Calculated properties

formula	space group	method	calculated density [g/cm3]	mean nearest-neighbour (NN) spacing [Å]	unit-cell edge length a [Å]	unit-cell edge length c [Å]	average distance from the Ca site to its 9 nearest neighbors [Å]
Br6CaLaNa	#143	PBEsol	4.623	3.024	7.931	4.493	3.100